First-principles data

When monoclinic CaLaBiFeO₆ (space group Pc) is calculated with r2SCAN+U, the site moments (Bi) is -0.09 μB and the site moments (Fe) is 3.90 μB.
When orthorhombic Hf₂Ni₂Si₃ (space group Cmcm) is calculated with r2SCAN, the shear modulus is 102 GPa, the Young's modulus is 257 GPa, the Poisson ratio is 0.26, the density is 9.26 g/cm³, the hydrostatic bulk modulus is 180 GPa and the universal anisotropy index is 0.19.
When orthorhombic C₁₁H₁₂Cl₂N₂S₂ (space group Fdd2) is calculated with r2SCAN+rVV10, the energy above hull is 206 meV/atom, the cohesive energy is 4.65 eV/atom and the density is 1.60 g/cm³.
When Mg3In2Sn (space group Cmmm) is calculated with r2SCAN, the mean Bader charge (Mg) is 1.44 e, the mean Bader charge (In) is -1.28 e and the mean Bader charge (Sn) is -1.76 e.
When trigonal Ba₂La₂MgTi₃O₁₂ (space group P3̄) is calculated with r2SCAN, the electrons per atom (filled shells, Ba 5p) is 5.9, the band centre from the valence band top (filled shells, Ba 5p) is -10.01 eV, the electrons per atom (filled shells, La 5d) is 1.1, the band centre from the valence band top (filled shells, La 5d) is -2.47 eV, the electrons per atom (filled shells, La 4f) is 0.2 and the band centre from the valence band top (filled shells, La 4f) is -1.56 eV.
When rhombohedral Ra₂SeS (space group R3̄m) is calculated with r2SCAN+rVV10, the distance to the next valence band is 0.00 eV.
We ran r2SCAN on monoclinic Ca₂AcRuO₆ (space group Pc) and found that its nearest neighbours (Ru–O) is 1.95 Å, its nearest neighbours (Ca–O) is 2.24 Å and its nearest neighbours (Ac–O) is 2.47 Å.
We ran r2SCAN on monoclinic Ba₈PdAg₂ (space group C2/m) and found that its field gradient Vzz (Pd) is -3.63 ×10²¹ V/m², its field gradient's asymmetry (Pd) is 0.94, its quadrupole coupling size (Pd) is 57.9 MHz, its highest NQR line (Pd) is 15.5 MHz, its field gradient Vzz (Ag) is -3.15 ×10²¹ V/m² and its field gradient's asymmetry (Ag) is 0.04.